First-principles data

crystal	case	functional	QTAIM atomic charge of Hf in the ground state [e]	shift in the QTAIM atomic charge of Hf from its value in the defect-free crystal [e]
baddeleyite-type HfO<sub>2</sub>	Ir<sub>i</sub> defect, charge -1, atom: Hf with 7 O at 2.05 to 2.37 Å and 1 Ir at 2.63 Å, 2.6 Å from the defect	DFT-r2SCAN	2.53	-0.12